hexagonal calcium hafnium nitride (CaHf3N4) (P6_3/mmc), Cd incorporated on the Ca sublattice, site fraction 1/6
functional: MGGAC
D(E) averaged from about 0.4 eV below to about 0.4 eV above EF: 0.230 states/eV per atom

SrCa2Mg9 (R-3m)
functional: r2SCAN+D3(BJ)-ATM
D(E) averaged from about 0.4 eV below to about 0.4 eV above EF: 0.562 states/eV per atom

orthorhombic barium gold silicide (Ba2Au3Si) (Pmm2), neutral C in an interstitial position, 24-atom supercell
functional: DFT-LDA
D(E) averaged from about 0.4 eV below to about 0.4 eV above EF: 0.493 states/eV per atom

hexagonal Hf-Al compound Hf4Al3 (P6/mmm), Y incorporated on the Hf sublattice (14-fold site), biaxial ε∥ = +3% on (0001), 25% Y
functional: r2SCAN meta-GGA
D(E) averaged from about 0.4 eV below to about 0.4 eV above EF: 0.586 states/eV per atom